- clean (100)-oriented tungsten surface, one impact of a neutral 8 eV He atom, incident along the normal, on a line that passes 0.42 Å from W at the top and 1.76 Å from W 1.5 Å below the top, slab at 0 K, at the moment of the greatest force on the projectile: PBEsol on r2SCAN geometries (remark: not checked against measurements; one trajectory, not a mean) P.E. w.r.t. the resting slab and a non-interacting projectile 7.02 eV
- neutral Be atom interacting with a neutral In atom in vacuum, lowest-energy electronic state found: scalar-relativistic r2SCAN ε<sub>HOMO</sub>(R = 1.5 Å) -5.07 eV, ε<sub>HOMO</sub>(R = 1.6 Å) -4.90 eV, ε<sub>HOMO</sub>(R = 1.8 Å) -4.61 eV, ε<sub>HOMO</sub>(R = 2 Å) -4.30 eV, ε<sub>HOMO</sub>(R = 2.2 Å) -4.04 eV, ε<sub>HOMO</sub>(R = 2.4 Å) -3.83 eV
- beta-Ga2O3 (C2/m), vacancy of Ga, on the Ga site with 4 O neighbours at a mean 1.84 Å, net spin 2 μB at charge -1 and 1 μB at charge -2, in a metastable form at charge -1: HISS (remark: one charge is never the lowest (negative U); this method missed its lab check) trap level E<sub>t</sub> − E<sub>v</sub> (2-/-) 2.14 eV, trap depth E<sub>c</sub> − E<sub>t</sub> (2-/-) 3.25 eV
- aqueous conversion of [Fe(NH3)5(H2O)]²⁺ (octahedral, quintet) to [Fe(NH3)5]²⁺ (trigonal bipyramidal, quintet), water gained or lost referenced to the liquid: r2SCAN-D4/SMD//B3LYP-D4 with no outer waters (remark: not checked against measurements) Gibbs energy change under standard-state conditions at 25 °C 6.1 kJ mol⁻¹